Within SCAN, Y2CuGa in Fm-3m, No. 225 is found to have a volume of 22 Å³ per atom. Sc3GaO in Pmmm, No. 47 was studied in PBEsol, where its volume equals 16 Å³ per atom. Within AM05, NaIn2BiI6 in R3 is found to have a mean electron mass of 0.85 electron masses. Within OFR2, Ru2Ir in P63/mmc, No. 194 is found to have a density of states within about 0.2 eV of the Fermi level of 0.813 states/eV per atom. Within PBEsol, BaZnCd3 in I4mm, No. 107 (lattice fixed to that of BaZnIn3) (remark: without LO-TO splitting) is found to have a top optical phonon of 132 cm⁻¹. Within PBEsol, ordered Mg0.5Zn0.5TlF3 in Fm-3m, No. 225 is found to have a mean electronic relative permittivity of 3.379, a long-wavelength refractive index (mean over directions) of 1.838 and a birefringence (extraordinary less ordinary index) of 0.000. Y4GaN5 in Immm, No. 71 was studied in PBEsol, where its hole mass (harmonic mean over directions) equals 0.421 m_e, its shear modulus (Hill average) equals 84.56 GPa, its Young's modulus (Hill average) equals 217.7 GPa, its Poisson's ratio (Hill average) equals 0.287 and its longitudinal speed of sound in a polycrystal equals 6.814 km/s. Within PBEsol on HSE06 bands+SOC, rocksaline MgMoN2 (-1.5% (10-10) biaxial strain) is found to have an electron mobility at 300 K (mean over directions) of 184.7 cm²/(V s), an electron mobility at 300 K (in the strained plane, on average) of 144.4 cm²/(V s), an electron mobility at 300 K (normal to the strained plane) of 265.3 cm²/(V s), a hole mobility at 300 K (mean over directions) of 678.5 cm²/(V s), a hole mobility at 300 K (in the strained plane, on average) of 562.7 cm²/(V s) and a hole mobility at 300 K (normal to the strained plane) of 910.3 cm²/(V s). La2Cu2GeZn in P-6m2, No. 187 was studied in vdW-DF (remark: doubtful: it includes the strain energy of another functional's geometry), where its energy of formation equals -0.4 eV per atom. HfZnGa2 in P4/mmm, No. 123 was studied in LDA, where its calculated band gap equals 0.0 eV. Al4AsSb3 in P3m1 (+3% uniaxial strain along [0001], other dimensions held) was studied in PBE0, where its calculated smallest direct gap equals 1.514 eV. NbMoSSe3 in P3m1, No. 156 was studied in rVV10, where its volume equals 21 Å³ per atom. CuNiGe3O8 in Cm, No. 8 (-1.5% (100) biaxial strain) was studied in r²SCAN (remark: without LO-TO splitting), where its top optical phonon equals 761 cm⁻¹. NbPd2 in I4/mmm was studied in PET-OMat-S (machine-learned potential), where its volume equals 16 Å³ per atom. Within PBEsol, ordered Cs0.5Rb0.5SnF3 in Pm, No. 6 (lattice fixed to that of CsRbGe2F6) (remark: without LO-TO splitting) is found to have a top optical phonon of 492 cm⁻¹. Within PBEsol, In5GaN6 in P3m1, No. 156 is found to have an energy of formation of -0.1 eV per atom.